DFT results

At the r²SCAN+rVV10 level, the band of the bend of OH bonded to Si (the higher in wavenumber of 2 such; one mode per cell) at the reacting site before the step O-SiHCl2* + H2O → O-SiHCl(OH)* + HCl (earlier: SiHCl3 binds at O-H and loses Cl as HCl) on a-SiO<sub>2</sub> with 4.1 surface OH sites per nm² (1.5 nm² supercell) (remark: not checked against measurements; one small patch, and a learned potential made the glass) shows an IR intensity per cell from the dynamic dipole normal to the surface of 0.2 km/mol.
At the PBEsol level, the band of the bend of CH bonded to two C and Hf (the 2nd highest in wavenumber of 8 such; one mode per cell) at the reacting site after the step O-H* + Hf(MeCp)2Me(OMe) → O-Hf(MeCp)2(OMe)* + CH4 on hydroxylated α-Al2O3(0001), with 15.3 bridging OH per nm² (1.4 nm² cell) (remark: not checked against measurements; the product may have lower forms; rough, from few k-points) shows a per-cell infrared absorption intensity summed over x and y in the surface plane of 1.5 km/mol.
At the PBEsol level, the band of the bend of SiH bonded to Ge and two Si (2 modes per cell) at the reacting site after the step GeH3* → GeH* + H2(g) (at two bonded surface atoms (Ge-GeH3 and Ge-H)) on Si(110) surface with all other sites capped by H (1.3 nm² supercell) (remark: not checked against measurements; the product may have lower forms; rough, from few k-points) shows a per-cell infrared absorption intensity summed over x and y in the surface plane of 520 km/mol.
At the PBEsol level, the band of the rock of CH3 bonded to N (the 2nd highest in wavenumber of 3 such; 3 modes per cell) at the reacting site after the step SiMe3(NMe2) → SiMe3* + NMe2* on clean (-111) facet of m-HfO<sub>2</sub> (1.3 nm² supercell) (remark: not checked against measurements; the product may have lower forms) shows an IR intensity per cell from the dynamic dipole normal to the surface of 3.0 km/mol.
According to rev-vdW-DF2, the band of the O-H stretch of OH bonded to two Zn (the lower in wavenumber of 2 such; one mode per cell) on a-InGaZnO<sub>4</sub> with 6.9 surface OH sites per nm² (1.2 nm² supercell) (remark: not checked against measurements; one small patch, and a learned potential made the glass) has an IR intensity per cell from the dynamic dipole normal to the surface of 19 km/mol.
At the rev-vdW-DF2 level, the band of the antisymmetric N-H stretch of NH2 bonded to Hf and Si (mixed with the N-H stretch of weakly hydrogen-bonded NH bonded to two Si; one mode per cell) at the reacting site after the step N-H* + Hf(NMe2)4 → N-Hf(NMe2)3* + HNMe2 on β-Si3N4(0001) with 6.0 NH2 and 6.0 NH per nm² (1.5 nm² cell) (remark: not checked against measurements; the product may have lower forms) shows an IR intensity per cell from the dynamic dipole normal to the surface of 3.9 km/mol.
At the PBEsol level, the band of the skeletal bend at Mo bonded to Cl and three O (mixed with the skeletal bend at In bonded to six O; 3 modes per cell) at the reacting site after the step O-H* + MoO2Cl2 → O-MoO2Cl* + HCl on hydroxylated bixbyite In2O3(111), with 3.4 bridging OH per nm² (1.8 nm² cell) (remark: not checked against measurements; noisy force constants; the product may have lower forms) shows an IR intensity per cell from the dynamic dipole normal to the surface of 7.0 km/mol.
At the PBEsol level, the band of the Mo-O stretch of O bonded to Mo (mixed with the twist of NH2 bonded to Al and Mo; bend of NH bonded to three Al; the lower in wavenumber of 2 such; one mode per cell) at the reacting site after the step N-H* + MoO2Cl2 → N-MoO2Cl* + HCl on AlN(10-10), with one NH2 on each top Al and one H on each top N (0.9 nm² cell) (remark: not checked against measurements; the product may have lower forms; rough, from few k-points) shows a per-cell infrared absorption intensity summed over x and y in the surface plane of 370 km/mol.
At the r²SCAN+rVV10 level, the band of the antisymmetric C-H stretch of CH3 bonded to Si (6 modes per cell) at the reacting site after the step Si-H* + SiMe3(NMe2) → Si-SiMe3* + HNMe2 on 4H-SiC(0001) with one Si–H bond at every outermost Si atom (1.0 nm² supercell) (remark: not checked against measurements; the product may have lower forms) shows an IR intensity per cell from the dynamic dipole normal to the surface of 13 km/mol.
According to rev-vdW-DF2, the band of the symmetric Si-C stretch of CH3 bonded to Si (one mode per cell) at the reacting site after the step O-H* + SiMe3(NMe2) → O-SiMe3* + HNMe2 on OH/H-terminated Ge(100)-(2×1) (one of each per dimer, all OH on the same side of the dimer row) (1.3 nm² supercell) (remark: not checked against measurements; the product may have lower forms) has an IR intensity per cell from the dynamic dipole normal to the surface of 0.5 km/mol.
At the rev-vdW-DF2 level, the band of the Ga-H stretch of GaH bonded to three N (one mode per cell) at the reacting site after the step H2(g) → H* + H* (at an adatom and the nearest rest atom (bare Ga and bare Ga)) on clean GaN(0001)-2×2 with Ga adatoms (1.0 nm² cell) (remark: not checked against measurements; the product may have lower forms) shows an IR intensity per cell from the dynamic dipole normal to the surface of 13 km/mol.